Simulation summary

At the DFT-r2SCAN level, tetragonal KCd2InSe4 (space group I-42m) (biaxially strained by +2% in the (001) plane) shows a strain normal to the (001) plane of -5.683 %.